B2 ruthenium aluminide, rhenium on the ruthenium site (ReRu), 1 of 16 replaced by r²SCAN -> DOS within ~0.4 eV of EF 0.691 states/eV per atom
trigonal Sc₃Si₅ in P31m, No. 157, neutral antisite silicon on the scandium sublattice (SiSc), 24-atom simulation cell by PBEsol (remark: doubtful: the average over energy may be far from the value at the Fermi level itself, and can even change the other way) -> DOS within ~0.4 eV of EF 0.358 states/eV per atom
orthorhombic PtSi₂ in Pnnm, No. 58, aluminum on the silicon site (AlSi), 1 of 16 replaced by HSE06 -> DOS within ~0.4 eV of EF 0.261 states/eV per atom
trigonal TaWN in P31m, No. 157, neutral nitrogen vacancy defect (VN) (site 2 of 2), 27-atom simulation cell by MS-PBEl -> DOS within ~0.4 eV of EF 0.516 states/eV per atom
C54-titanium disilicide, vanadium on the silicon site, 1 of 24 replaced by PBEsol -> DOS within ~0.4 eV of EF 0.447 states/eV per atom
tetragonal Ti₄IrAg in P4/mmm, No. 123 by MS2 -> DOS within ~0.4 eV of EF 0.530 states/eV per atom
hexagonal molybdenum mononitride (MoN) in P6₃/mmc, No. 194, sodium on the molybdenum site (NaMo) (site 1 of 2), Na doping level: 2.78% by MS-B86bl -> DOS within ~0.4 eV of EF 0.380 states/eV per atom
cubic LaAuCu₄ in F4̄3m, No. 216, neutral antisite gold on the copper sublattice (AuCu), 24-atom simulation cell by LDA -> DOS within ~0.4 eV of EF 0.448 states/eV per atom
tetragonal ordered Fe₃Ga₀.₅Al₀.₅ in P4/mmm, No. 123, nickel on the iron site (NiFe) (next to 4 Al and 8 Fe), Ni doping level: 8.33% by r²SCAN -> DOS within ~0.4 eV of EF 0.469 states/eV per atom, spin polarization ratio near the Fermi energy -42.81 %, total magnetic moment per cell 27.07 μB, largest local magnetic moment (spin contribution) 2.636 μB
tetragonal Zr₅Al₃ in I4/mcm, No. 140 by OFR2 -> DOS within ~0.4 eV of EF 1.093 states/eV per atom
tetragonal V₂NiAu in P4/mmm, No. 123, neutral nickel vacancy defect (Va_Ni), 32-atom simulation cell by PBEsol -> DOS within ~0.4 eV of EF 1.066 states/eV per atom
Ca2Rh4InGa3 in C222, Ba substituting for Ca, 1 in 6 by r²SCAN+SOC -> DOS within ~0.4 eV of EF 0.401 states/eV per atom
orthorhombic ordered Sn₀.₅Ge₀.₂₅Si₀.₂₅ in Ama2, No. 40, neutral germanium self-interstitial (Geᵢ), 32-atom simulation cell by r²SCAN -> DOS within ~0.4 eV of EF 0.150 states/eV per atom
tetragonal La₂Ni₄AgP₃ in P4̄m2, No. 115, neutral nickel self-interstitial (Niᵢ), 30-atom simulation cell by HSEsol -> DOS within ~0.4 eV of EF 0.346 states/eV per atom
tetragonal V₂Rh₉Al in P4/mmm, No. 123, indium on the aluminum site (In_Al), 1 of 4 replaced by SCAN+rVV10 -> DOS within ~0.4 eV of EF 0.751 states/eV per atom
tetragonal Nb₅MoPt₂ in P4̄m2, No. 115 by GAM -> DOS within ~0.4 eV of EF 1.115 states/eV per atom